Crystal & Symmetry & Case & Method & Remark & Result \\
\hline
La$_{2}$SiO$_{4}$Se & Pbcm & point defect Mg$_{La}$, 4d site at (0.38, 0.54, 0.25) & HSE06 hybrid DFT & further charges may be stable & transition level above valence band (+1/-1) 0.81 eV; transition level below conduction band (+1/-1) 2.94 eV \\
MgIn2SnAs4 & I-42m & Zn on In's site & HSE06 hybrid DFT & - & transition level above valence band (0/-1) 0.03 eV; transition level below conduction band (0/-1) 0.89 eV \\